We ran r2SCAN on osmium ditelluride [Pa3̄, cubic] and found that its enthalpy of formation is -0.1 eV/atom.

When Ba₁₆CuZn₃Ga₄N₁₆ [P1̄, triclinic] is calculated with optB86b-vdW, the enthalpy of formation is -0.6 eV/atom.

When ZnAlAsSe [R3m] is calculated with r2SCAN+rVV10, the enthalpy of formation is -0.7 eV/atom.

We ran r2SCAN+rVV10 on SnBi3As6 [R3m] and found that its enthalpy of formation is 0.0 eV/atom.

We ran revTPSS on Y₄InAlSi₄ [P4/m, tetragonal] and found that its enthalpy of formation is -0.8 eV/atom.

We ran r2SCAN+rVV10 on ZrFeRuSn [F4̄3m, cubic] and found that its enthalpy of formation is -0.4 eV/atom.

We ran r2SCAN on Al₄Si [I4/m, tetragonal] and found that its enthalpy of formation is 0.1 eV/atom.

We ran r2SCAN+rVV10 on TlYTe₂ [R3̄m, rhombohedral] and found that its enthalpy of formation is -1.2 eV/atom.

When ScIrTe₃ [Pca2₁, orthorhombic] is calculated with r2SCAN, the enthalpy of formation is -0.7 eV/atom.

When SnGe₃O₈ [Cmmm, orthorhombic] is calculated with r2SCAN, the enthalpy of formation is -1.8 eV/atom.

When MgZrTi₂N₄ [P4/mmm, tetragonal] is calculated with r2SCAN, the enthalpy of formation is -1.7 eV/atom.

We ran optB86b-vdW on TiCd₂ [P6/mmm, hexagonal] and found that its enthalpy of formation is 0.1 eV/atom.

We ran r2SCAN on Sn₃Ge [P2/c, monoclinic] and found that its enthalpy of formation is 0.0 eV/atom.

We ran r2SCAN on Na₄TeO₅ [P1̄, triclinic] and found that its enthalpy of formation is -1.7 eV/atom.

We ran r2SCAN+rVV10 on Y2AsSe [P4/mmm] and found that its enthalpy of formation is -2.0 eV/atom.

We ran r2SCAN+rVV10 on MgZn₄S₅ [Cmc2₁, orthorhombic] and found that its enthalpy of formation is -1.1 eV/atom.